Simulation summary

Q: What does r²SCAN+rVV10 give for BrGdTe (Pnma, no. 62)?
A: The shear modulus of elasticity is 18 GPa and the E is 47 GPa.

Q: What does DFT-r2SCAN give for ordered BaW₀.₅Mo₀.₅O₄ (I4̄, no. 82)?
A: The shear modulus of elasticity is 26 GPa and the E is 68 GPa.

Q: What does DFT-r2SCAN give for Fe3Co (P4/mmm)?
A: The shear modulus of elasticity is 101 GPa and the E is 258 GPa.

Q: What does DFT-r2SCAN give for Zn3(BO3)2 (Pnnm)?
A: The shear modulus of elasticity is 56 GPa and the E is 151 GPa.

Task: estimate the r²SCAN+rVV10 result for NaCdAs7O18 (R3m).
Answer: shear modulus of elasticity 62 GPa and E 156 GPa

Q: What does r²SCAN+rVV10 give for SrCaS2 (R-3m)?
A: The shear modulus of elasticity is 39 GPa and the E is 96 GPa.

Task: estimate the DFT-r2SCAN result for FKNi₂Si₂ (I4/mmm, no. 139).
Answer: shear modulus of elasticity 26 GPa and E 70 GPa

Q: What does r²SCAN+U give for Ti22WO48 (P2/m)?
A: The shear modulus of elasticity is 113 GPa and the E is 289 GPa.

Q: What does DFT-r2SCAN give for ordered Hf₀.₅Ti₀.₅N (P6₃/mmc, no. 194)?
A: The shear modulus of elasticity is 188 GPa and the E is 456 GPa.

Q: What does DFT-r2SCAN give for F₄La₂LiO₈Ta₂Y (P1̄, no. 2)?
A: The shear modulus of elasticity is 50 GPa and the E is 132 GPa.

Task: estimate the DFT-r2SCAN result for RbTi5O8 (Cm).
Answer: shear modulus of elasticity 43 GPa and E 114 GPa

Task: estimate the DFT-r2SCAN result for AlCaPd₄ (I4/mmm, no. 139).
Answer: shear modulus of elasticity 46 GPa and E 123 GPa

Task: estimate the DFT-r2SCAN result for β-CdO₄U.
Answer: shear modulus of elasticity 44 GPa and E 120 GPa

Task: estimate the r²SCAN+U+rVV10 result for Cu(NO3)2 (Pmc21).
Answer: shear modulus of elasticity 8 GPa and E 22 GPa

Q: What does r²SCAN+rVV10 give for Ga₂SrTe₄ (I422, no. 97)?
A: The shear modulus of elasticity is 18 GPa and the E is 45 GPa.

Q: What does DFT-r2SCAN give for C₂MoN₂TaZr₄ (Pmma, no. 51)?
A: The shear modulus of elasticity is 153 GPa and the E is 377 GPa.